Computed values

We ran DFT-PBEsol on Ag at the Au position (AgAu) (next to 6 In and 3 La) in LaAuIn [#189] (1 in 9) and found that its substitutional energy is 0.8 eV.

When a (0001) slab of corundum-type indium sesquioxide [#167] (14.8 Å film) is calculated with MACE-MPA-0+D3(BJ) (machine-learned potential), the surface energy γ is 1.5 J m⁻².

We ran DFT (LDA) on a (100) slab of GeSi5 [#119] (5.8 Å film, hydrogen-capped) and found that its E_vac − E_VBM is 4.9 eV.

When Ni at the Co position (NiCo) in CsCo2As2 [#139] (1 in 10) is calculated with DFT-PBEsol, the substitutional energy is 0.3 eV.

We ran DFT-PBEsol on a (11-20) slab of Cd2AsCl [#160] (4.4 Å film) and found that its ⟨dNN⟩ is 2.520 Å, its separation of the film's two opposite outermost atomic planes is 3.309 Å and its smallest interatomic separation is 2.503 Å.

We ran r2SCAN+rVV10 on Sc2InGaO6 [#146] and found that its frequency of the highest optical mode at Γ in the computed cell is 660.9 cm⁻¹ and its mixing energy relative to ScInO3 and ScGaO3 in the R-3 structure is 7.401 meV atom⁻¹.

We ran MACE-MPA-0 (machine-learned potential) on Co2NiSi6 [#139] and found that its formation energy is -0.5 eV per atom.

We ran DFT-PBE on a (001) slab of Fe2Ni3 [#71] (19.0 Å film) and found that its magnetic moment is 1.5 μ_B/atom.

When a neutral S-site vacancy (VS) (site 3 of 4) in TaW3S4Se4 [#156] (36-atom cell) is calculated with DFT-PBEsol, the D(E) averaged from about 0.4 eV below to about 0.4 eV above EF is 0.209 states/eV per atom.

When the (11-20) surface of Pb2SSe [R-3m] (6.4 Å film) is calculated with hybrid DFT (HSE06) (remark: doubtful: the step to a band edge, which was taken from another method's bands, may not hold here), the work function is 4.4 eV.

We ran DFT (r2SCAN) on the (010) surface of Al2In2BP5 [Cm] (3.8 Å film) and found that its calculated Eg^dir is 2.175 eV.

When TiMoSe4 [#187] is calculated with GFN1-xTB (tight binding) (remark: doubtful: it relaxed to a cell whose proportions differ from the given one's by over 8%), the volume is 20 Å3/atom.

When In4GaSb3As2 [Cm] is calculated with DFT (LDA), the volume is 30 Å3/atom.

When a two-dimensional crystal of BiSbSeTe2 [#160] (2 layers) is calculated with PET-OMAD-S+D3(BJ) (machine-learned potential), the cleavage energy Ecl is 0.7 J m⁻².

When a (010) slab of Mo3WSi8 [#71] (3.9 Å film) is calculated with DFT-PBE, the work function is 4.4 eV.

We ran DFT-PBE on TaNbSb2 [Imm2] and found that its volume is 21 Å3/atom.